Simulation summary

Formula & Method & Remark & Result \\
\hline
Fm-3m TaC(100) on P4/mmm TiAlN2(001) [rock salt (100)] & r2SCAN+rVV10 & - & work of separation W_sep 2.03 J m-2; shortest distance across the interface 2.11 Å; contact potential across the interface 2.17 eV \\
Mg(101̄0) on W₂C(111), lattice match 3 & r2SCAN+rVV10 & - & work of separation W_sep 3.01 J m-2; shortest distance across the interface 2.20 Å; contact potential across the interface -0.841 eV \\
Ba₂HfS₄(001) on monoclinic HfZrO₄(001) [ferroelectric hafnia (100)] & r2SCAN+rVV10 & - & work of separation W_sep 1.01 J m-2; shortest distance across the interface 2.63 Å; interfacial dipole shift -1.64 eV \\
AgCuS(010) on NaYS₂(101̄4) & r2SCAN+rVV10 & - & work of separation W_sep 0.465 J m-2; shortest distance across the interface 2.83 Å; interfacial dipole shift -0.181 eV \\
zinc-blende BN(110) on MgPdF₆(011̄2) & r2SCAN+rVV10 & - & work of separation W_sep 0.841 J m-2; shortest distance across the interface 1.43 Å; interfacial dipole shift -0.464 eV \\
Pb(100) on Bi₂O₂S(021) & r2SCAN+rVV10 & this method failed a lab check: work of separation & work of separation W_sep 0.487 J m-2 \\
ScAlN₂(100) [wurtzite (11-20)] on hexagonal MoTe₂(0001) & r2SCAN+rVV10 & - & work of separation W_sep 0.524 J m-2; shortest distance across the interface 3.10 Å; interfacial dipole shift -0.983 eV \\
Al(110) on K₂SiF₆(110), lattice match 2 & r2SCAN+rVV10 & this method failed a lab check: work of separation & work of separation W_sep 0.271 J m-2 \\